Computed values

According to PET-OMAD-S (machine-learned potential), β-silicon nitride (initial space group P63/m) has a structural energy difference relative to the P31c form of 2.95 meV per atom.
According to PBE, gamma-germanium nitride (remark: doubtful: it includes the strain energy of another functional's geometry) has a structural energy difference relative to the P31c form of 102.8 meV per atom.